formula, space group, functional, remark, ΔH_mix relative to MoS₂ (R3m) and NbS₂ (R3m) [meV atom⁻¹]
Nb3MoS8, R3m, r²SCAN+D3(BJ), doubtful: the cell and its end members may not have kept one structure, 5.328